| compound | symmetry | system | functional | remark | result |
|---|---|---|---|---|---|
| ZrSnSe₄ | #31 | atomically thin sheet, 1-layer | r2SCAN+D3(BJ) | - | density of states within about 0.2 eV of the Fermi energy 0.147 states/eV per atom |
| (112̄0)-oriented La₃GeS₂ surface | #164 | t_film = 10.6 Å | GGA-PBEsol | - | density of states within about 0.2 eV of the Fermi energy 0.567 states/eV per atom |
| IrRh2NiAl4 | R-3m | (10-10) surface, 6.0 Å film | r²SCAN | - | density of states within about 0.2 eV of the Fermi energy 0.269 states/eV per atom |
| Pt4CuGa | C2/m | (100) surface, 16.5 Å film | r2SCAN+SOC | - | density of states within about 0.2 eV of the Fermi energy 0.611 states/eV per atom |
| Ca2O2Cl3 | C2/m | - | HSE | - | density of states within about 0.2 eV of the Fermi energy 0.330 states/eV per atom |
| (101)-oriented La₂SbO₂ surface | #139 | t_film = 7.7 Å | GGA-PBEsol | doubtful: the cells may differ in a second way, such as a distortion that only some of them made, so their differences needn't come from the stated change | density of states within about 0.2 eV of the Fermi energy 0.260 states/eV per atom |
| (100)-oriented SrCo₂GeP surface | #107 | t_film = 7.5 Å | HSE | - | density of states within about 0.2 eV of the Fermi energy 0.357 states/eV per atom |
| (100)-oriented Ba₂SnBi₂ surface | #127 | t_film = 8.4 Å | MGGAC | doubtful | density of states within about 0.2 eV of the Fermi energy 0.458 states/eV per atom |
| Co₇Ga₃ | #12 | - | r²SCAN | - | density of states within about 0.2 eV of the Fermi energy 0.492 states/eV per atom; electron spin polarization in an energy window around E_F -34.39 %; largest atomic spin magnetic moment 2.189 μ_B |
| (101̄0)-oriented RhIn₂ surface | #189 | t_film = 19.2 Å | GGA-PBEsol | - | density of states within about 0.2 eV of the Fermi energy 0.442 states/eV per atom |
| (010)-oriented Sc₃As₂ surface | #62 | t_film = 7.7 Å | r2SCAN+D3(BJ) | - | density of states within about 0.2 eV of the Fermi energy 0.763 states/eV per atom |
| SrIn₂Bi | #59 | - | rev-vdW-DF2 | - | density of states within about 0.2 eV of the Fermi energy 0.346 states/eV per atom |
| CaZn | #221 | - | OFR2 | - | density of states within about 0.2 eV of the Fermi energy 0.661 states/eV per atom; average v_F 6.574 10⁵ m/s |
| Ti₃VC₂Sb₂ | #156 | - | r²SCAN | - | density of states within about 0.2 eV of the Fermi energy 0.478 states/eV per atom |
| (112̄0)-oriented Cu₂Al surface | #164 | t_film = 8.2 Å | PBEsol+D3(BJ) | doubtful | density of states within about 0.2 eV of the Fermi energy 0.393 states/eV per atom |
| (001)-oriented CaCu₄P₂ surface | #136 | t_film = 9.4 Å | SOGGA | - | density of states within about 0.2 eV of the Fermi energy 0.191 states/eV per atom |